Computed values

HSE06//r2SCAN+rVV10 gives the reaction O(surface) + F2(g) → 2 F(surface) + 1/2 O2(g) on α-quartz SiO$_2$(0001) slab with 9.7 F per nm², in which 0.7 O per nm² had each been exchanged for 2 F (1.44 nm² surface cell) (remark: not checked against measurements) a mean ΔE$_{rxn}$ from zero up to this coverage of -3.81 eV.
HISS predicts that extra O atom at an interstitial site near the amorphous Al$_2$O$_3$/amorphous In$_3$GaZn$_2$O$_8$ interface (2.4 Å into the amorphous In3GaZn2O8 from interface 1, bonded to 2 Ga + 1 O at charge +2, bonded to 2 Ga + 1 Zn at charge -2, Fermi level at the VBM of amorphous In3GaZn2O8, against O2 molecules) (remark: one site in one model; not converged with the cell's size; not checked against measurements) has a defect formation energy in charge state +2 of -1.08 eV.
HSE06 predicts that Al incorporated on the Si sublattice paired with Al incorporated on the Si sublattice in sinoite (Si$_2$N$_2$O) (charge -1, spin 1/2, about C1 symmetry, nucleus: Al with 1 O at 1.70 Å and 3 N at 1.81 to 1.88 Å, part of the defect, 1.88 Å from the atom with the most spin) has a quadrupole coupling constant C$_Q$(²⁷Al) of 9.18 MHz, an electric field gradient asymmetry parameter of 0.26, a ∫(ρ↑ − ρ↓) dV over the atom's Voronoi cell of -0.001 electrons, a l = 0 projected spin population in the atom's PAW sphere of -0.003 electrons, an integrated p spin density inside the atomic PAW sphere of -0.005 electrons and a d contribution to the site's PAW-sphere spin magnetisation of 0.002 electrons.
r2SCAN+rVV10 gives monoclinic P21/c HfO$_2$ co-doped with Sc (6.25%) and P (6.25%) on the cation sublattice (cell and ions relaxed to zero stress, single Hf$_{28}$Sc$_2$P$_2$O$_{64}$ SQS cell) an average Bader charge per Sc atom of 2.12 e, an average Bader charge per Hf atom of 2.72 e, an average Bader charge per P atom of 3.86 e and an average Bader charge per O atom of -1.38 e.
optB88-vdW//rev-vdW-DF2 gives SiH3 adsorbed on Si-terminated tetragonal WSi2(112) precovered with 4.8 CH3 per nm² (1.24 nm² cell) (remark: the same calculation in rev-vdW-DF2 missed its lab check on clean surfaces; an adsorbed state may be short-lived) a coverage-induced change in adsorption energy from the clean surface (positive if weaker) of 0.79 eV.
r2SCAN+rVV10 gives the band of the twist of SiH2 bonded to C and Ge (mixed with the rock of CH3 bonded to Si; one mode per cell) at the reacting site after the step SiH3CH3(g) → SiH2CH3* + H* (at the two atoms of one dimer (bare Ge and bare Ge)) on bare Ge(001) slab with the (2×1) reconstruction (cell area 2.6 nm²) (remark: not checked against measurements; the product may have lower forms) an infrared band strength per cell for out-of-plane polarisation of 0.0 km/mol.
ωB97M-V/SMD//B3LYP-D4 predicts that the first transition state in the aqueous cleavage of the P-O bond of PO(OH)2-OPO(OH)2 (a cluster model of phosphosilicate glass) by H3PO4 (3 further explicit waters, etchant at 1 mol/L, associative path; at this point: P-O forms and H transfer) has a Wiberg bond index of the P–O bond to the leaving group of 0.76, an IAO-derived charge of the phosphorus center of 2.26 e, an IAO partial charge of the leaving oxygen atom of -0.93 e and a Wiberg bond index of the forming P–O bond of 0.34.
PBEsol gives 16-formula-unit rock-salt MgO supercell with 2 B_Mg and 2 N_O (lowest arrangement found, stress-free, space group Cc, pseudocubic axes a ≤ b ≤ c, single domain at 0 K and fixed strain) (remark: not checked against measurements; the rock-salt cell is probably only metastable; r2SCAN+rVV10 misses the rise in permittivity seen in real (Be,Mg)O films) an ε$_r$ along c between E = −1 and +1 MV/cm of 11.1, an induced polarisation along the c axis at 1 MV/cm of 0.89 μC/cm² and a stored energy density ∫E dP from 0 to 1 MV/cm along c of 0.45 J/cm³.
optB88-vdW//rev-vdW-DF2 gives the reaction Rh(hfac)(CO)2* → Rh(CF3C(O)CC(CF3)O)(CO)2* + H* on Rh(211) precovered with 5.6 CH3 per nm² (1.78 nm² cell, hfac: hexafluoroacetylacetonate) (remark: the same calculation in rev-vdW-DF2 missed its lab check on clean surfaces' barriers) a transition-state energy relative to the adsorbed reactant of 1.09 eV, a saddle-point energy with respect to the gaseous reactant of -0.74 eV and a change in apparent activation energy relative to the clean surface, both measured from the gas phase of 1.83 eV.
rev-vdW-DF2 predicts that N$_2$H$_4$ on Ru(10-15) with 1.2 chd nm⁻² preadsorbed (1.69 nm² cell, chd: 1,3-cyclohexadiene) (remark: this method missed its lab check on clean surfaces) has an energy of adsorption (negative = exothermic) of -1.62 eV.
r2SCAN with HSE06 band edges predicts that Zn on In's site in InAlP2 in P-4m2 (in the growth that favours it most, with chemical potentials relative to the elements of -0.2 eV for Zn and -0.36 eV for In) (remark: not checked against measurements) has a ΔE$_f$(q = +1) with the Fermi energy at the VBM of 1.52 eV, a ΔE$_f$(q = 0) with the Fermi energy at the VBM of 1.05 eV, a ΔE$_f$(q = -1) with the Fermi energy at the VBM of 1.15 eV and a midgap formation energy of 0.02 eV.
r²SCAN gives antisite N on the B sublattice paired with interstitial H in h-BN in P6$_3$/mmc (at the experimental lattice parameters, charge state +1) (remark: such values missed their lab check, which had only other elements) an initial-state B 1s core-level shift (CLS) in binding energy vs. pristine bulk, mean over 6 atoms 2.7 Å from the defect centre of 1.35 eV, an initial-state shift in B 1s core-electron binding energy (ΔCEBE) from its perfect-crystal value, for a single atom 2.8 Å from the defect center of 0.85 eV and an initial-state B 1s core-level shift (CLS) in binding energy vs. pristine bulk, mean over 2 atoms 2.9 Å from the defect centre of 0.85 eV.
r²SCAN gives an In atom (bonded to 5 O; 3.12 Å from the defect) at interstitial H (charge -1; as H on metal; nearest metals In at 1.8 Å, In at 2.3 Å, In at 2.5 Å, In at 3.1 Å and In at 3.1 Å) in a-InZnO (In:Zn = 5:1) (remark: not checked against measurements; a learned potential made the glass; usually not the lowest form at this charge; includes a lasting rearrangement of the glass; without the cell's charged background, about 0.2 eV higher per unit of positive charge; with the core hole its sign may differ) an In 1s binding energy shift in the initial-state approximation, relative to the In mean in the pristine film of 0.15 eV and a ΔE$_B$(In 1s, initial state) with respect to the same site in the defect-free cell of -0.15 eV.
PBEsol on r2SCAN geometries predicts that Be in solid solution in orthorhombic TiSi in Pnma (chemical-potential range limited by precipitation of the pure elements or by vacancies forming spontaneously, without other compounds as competing phases) (remark: the same calculation in r2SCAN missed its lab check) has an activation energy for Si-vacancy-mediated diffusion at equilibrium under Ti-rich conditions, referenced to the most stable site of 4.08 eV and a Si-rich equilibrium activation enthalpy of diffusion via V_Si, with its most stable site as the zero of energy of 5.79 eV.
binary-encounter-Bethe (BEB) theory on G0W0 levels//ωB97X-D3(BJ) gives gaseous SF (name: sulfur monofluoride) (remark: this method missed its lab check) a peak value of the total electron ionisation cross-section Q$_{ion}$ of 4.53 Å².
rev-vdW-DF2 gives an ordered monolayer of the carboxylic acid C9H18O2 (R-COOH → RCOO* + ½ H2, R = octyl) on bare Cu(110) (3.72 molecules per nm², 1 per cell) (remark: this kind of calculation missed its lab check; such changes were mostly too negative; a thicker slab binds a little more weakly) a work function difference (coated minus uncoated) of -0.31 eV.